Computed values

Within PET-OMat-S (machine-learned potential), hexagonal Rh3Au [P-6m2] is found to have a Hill-averaged shear modulus GH of 62.63 GPa, a VRH Young's modulus of 169.9 GPa, an elastic constant C11 of 322.2 GPa, an elastic constant C12 of 146.8 GPa, an elastic constant C13 of 134.2 GPa and an elastic constant C33 of 297.8 GPa.

Within r2SCAN meta-GGA, V6Ga2C [Immm] is found to have a lowest zone-center optical phonon frequency (negative if imaginary) of 48.63 cm⁻¹.

Within HSE06 hybrid DFT, orthorhombic W5Ta [Cmmm] (at 3 GPa) is found to have a calculated bandgap energy of 0.00 eV.

Within evGW@r²SCAN, Ba4Se3SI4 [C2] is found to have a calculated bandgap energy of 3.04 eV.

monoclinic Sn2Pb3HgTe6 [C2/m] was studied in PET-OMAD-S (machine-learned potential), where its Hill-averaged shear modulus GH equals 18.26 GPa, its VRH Young's modulus equals 48.09 GPa, its Poisson's ratio (Hill) equals 0.317, its polycrystalline longitudinal elastic wave velocity vl equals 2.913 km/s, its S-wave velocity of the polycrystalline material equals 1.509 km/s and its ΘD (elastic) equals 159.2 K.

Pb5SnTe6 [C2/m] was studied in HSE06 hybrid DFT, where its ΔHf equals -0.44 eV atom⁻¹.

SnPbAuCl7 [P1] was studied in r2SCAN meta-GGA, where its D_calc equals 4.499 g cm⁻³, its mean nearest-neighbour (NN) spacing equals 2.512 Å, its unit-cell parameter a equals 4.324 Å, its lattice parameter b equals 6.485 Å, its unit-cell edge length c equals 11.06 Å and its average distance from the Cl site to the atoms in its nearest-neighbour shell equals 2.853 Å.

rhombohedral Ga4AlP4Sb [R3m] was studied in DFT (PBEsol) (remark: without LO-TO splitting), where its maximum zone-center phonon frequency (no LO-TO splitting) equals 415 cm⁻¹.

Within AM05, cubic PtRu [Pm-3m] is found to have an electronic DOS in a window of about ±0.2 eV centered on the Fermi energy of 1.404 states/eV per atom and a mean Fermi velocity ⟨vF⟩ of 4.025 10⁵ m/s.

Within PBEsol+SOC, orthorhombic FeW3 [Cmmm] is found to have a total magnetic moment per atom of 0.50 μ_B/atom.

NaCl-type tin arsenide was studied in SCAN, where its calculated bandgap energy equals 0.00 eV.

Within DFT-LDA, tetragonal Zn4CsP2As [P4/mmm] is found to have a Hill-averaged shear modulus GH of 27.33 GPa, a VRH Young's modulus of 68.71 GPa, an elastic constant C11 of 110.5 GPa, an elastic constant C12 of 21.15 GPa, an elastic constant C13 of 26.40 GPa and an elastic constant C33 of 65.65 GPa.

rhombohedral lanthanum ferrite (-1.2% biaxial strain parallel to (0001)) was studied in r2SCAN meta-GGA, where its total magnetic moment per atom equals 0.97 μ_B/atom. When unstrained LaFeO3 (orthorhombic perovskite, Pnma) is measured, the saturation moment per atom is 0.0088 μB (single crystal, in a saturating field, weak ferromagnetic moment of canted antiferromagnet).

cubic Be4Te3O [P-43m] was studied in SevenNet-0 (machine-learned potential) (remark: without LO-TO splitting), where its maximum zone-center phonon frequency (no LO-TO splitting) equals 686 cm⁻¹.

Within r²SCAN+rVV10, D022-Mn3Ga [I4/mmm] (+2% uniaxial strain along [001]) is found to have a total magnetic moment per atom of 0.50 μ_B/atom. Measurements on unstrained Mn3Ga (D0_22, I4/mmm) find a saturation moment per atom of 0.1 μB.

ScRh2Ni [P4/mmm] was studied in BEEF-vdW (remark: without LO-TO splitting), where its maximum zone-center phonon frequency (no LO-TO splitting) equals 247 cm⁻¹.